crystal & system & theory & remark & result \\
\hline
the gas-phase reaction Sc(OtBu)3 + NH3 → Sc(NH2)(OtBu)2 + tBuOH & - & transition-state theory on ωB97M(2)//PBE0-D3(BJ) & not checked against measurements; the saddle lies below the separated products; the reactants first form a complex; the barrier from the reactants' complex may be much higher & log10 of the pseudo-first-order rate coefficient (s⁻¹) at 200 °C under 100 Pa of the co-reactant -1.1; log10 of the pseudo-first-order rate coefficient (s⁻¹) at 300 °C under 100 Pa of the co-reactant 0.5; log10 of the pseudo-first-order rate coefficient (s⁻¹) at 400 °C under 100 Pa of the co-reactant 1.6 \\
gas-phase reaction Rh(Me-amd)(CO)2 + H2 → RhH(CO)2 + HMe-amd & Me-amd: N,N'-dimethylacetamidinato & transition-state theory on r2SCAN-D4//PBE0-D3(BJ) & not checked against measurements; the saddle lies below the separated products; a lower saddle may have been missed; oxidative addition wasn't searched & log10 of the pseudo-first-order rate coefficient (s⁻¹) at 300 °C under 100 Pa of the co-reactant -2.5; log10 of the pseudo-first-order rate coefficient (s⁻¹) at 400 °C under 100 Pa of the co-reactant -1.5 \\
gas-phase reaction Sc(OMe)3 + NH3 → Sc(NH2)(OMe)2 + MeOH & - & transition-state theory on ωB97M(2)//PBE0-D3(BJ) & not checked against measurements; the saddle lies below the separated products; the reactants first form a complex; the barrier from the reactants' complex may be much higher & log10 of the pseudo-first-order rate coefficient (s⁻¹) at 200 °C under 100 Pa of the co-reactant -0.4; log10 of the pseudo-first-order rate coefficient (s⁻¹) at 300 °C under 100 Pa of the co-reactant 1.1 \\
gas-phase reaction La(Me-amd)3 + H2O → La(OH)(Me-amd)2 + HMe-amd & Me-amd: N,N'-dimethylacetamidinato & transition-state theory on ωB97M(2)//PBE0-D3(BJ) & not checked against measurements; the saddle lies below the separated products; the reactants first form a complex; the barrier from the reactants' complex may be much higher & log10 of the pseudo-first-order rate coefficient (s⁻¹) at 400 °C under 100 Pa of the co-reactant 6.1 \\